Simulation summary

Q: What does PBEsol (partly with r2SCAN force constants) + T-matrix and Boltzmann transport give for an iron interstitial defect (Fe_{i}) in 4H-CSi (polytype 4H, charge state 0, N↑ − N↓ = 2, directional avg.) (remark: the same calculation in r2SCAN missed its lab check; leaves out scattering by the defect's spin or reorientation; from a small supercell, whose images affect the defect strongly; rough, as its distortion may be an artifact of one k-point)?
A: The defect concentration nd that lowers κL by 10% at 300 K is 2.4e+18 cm^-3 and the defect concentration nd that lowers κL by 50% at 300 K is 3.9e+19 cm^-3.